Computed values

Compound	System	Method	Remark	Thermochemical threshold energy at 0 K [eV]
the gas-phase dissociative ionization e⁻ + BMe(NMe2) → BMe + NMe2⁺ + 2 e⁻	-	PBE0-D3(BJ)//ωB97X-D3(BJ)	not checked against measurements; a ground state's spin is unsure; the ion is taken intact, though it has a lower isomer	13.02
process MgI(OH)(g) + e⁻ → Mg(OH)(g) + I⁺(g) + 2e⁻	-	ωB97M-V//ωB97X-D3(BJ)	not checked against measurements	13.78
gas-phase dissociative electron attachment e⁻ + Zr(OMe)4(CO) → Zr(OMe)3(CO) + OCH3⁻	-	PBE0-D3(BJ)//ωB97X-D3(BJ)	not checked against measurements	2.64
LaCl2 + Cl⁻ channel of DEA to gaseous LaCl3	-	ωB97M-V//ωB97X-D3(BJ)	not checked against measurements	1.81
dissociative ionization of gaseous SiCl(NH3) to SiCl⁺ + NH3 + 2e⁻ by electron impact	-	ωB97M-V//ωB97X-D3(BJ)	not checked against measurements	7.95
electron-induced heterolytic cleavage CrOBr2 → CrBr2⁺ + O⁻ in the gas phase	-	ωB97M-V//ωB97X-D3(BJ)	not checked against measurements; unsure, as CCSD(T) disagrees	12.43
gas-phase dissociative electron attachment e⁻ + PdH(acac) → Pd(acac)⁻ + H	acac: acetylacetonato	B2GP-PLYP-D3(BJ)//ωB97X-D3(BJ)	not checked against measurements	1.29
gas-phase dissociative ionization e⁻ + InCl2(NHtBu) → InCl2 + NHtBu⁺ (rearranged) + 2 e⁻	-	ωB97M-V//ωB97X-D3(BJ)	not checked against measurements	7.66
gas-phase ion-pair formation e⁻ + CuF(dmap) → CuF⁻ + dmap⁺ (rearranged) + e⁻	dmap: 1-dimethylamino-2-propoxo	r2SCAN-D4//ωB97X-D3(BJ)	not checked against measurements	7.22
CoCl2⁻ formation through loss of neutral C2H4 in DEA to gaseous CoCl2(C2H4)	-	r2SCAN-D4//ωB97X-D3(BJ)	not checked against measurements	-1.86
gas-phase dissociative ionization e⁻ + ZnMe(Me-amd) → Zn(Me-amd)⁺ + CH3 + 2 e⁻	Me-amd: N,N'-dimethylacetamidinato	PBE0-D3(BJ)//ωB97X-D3(BJ)	not checked against measurements	9.61
the gas-phase ion-pair formation e⁻ + W(NH2)2 → W(NH2)⁺ + NH2⁻ + e⁻	-	CCSD(T)//ωB97X-D3(BJ)	not checked against measurements; a ground state's spin is unsure	10.06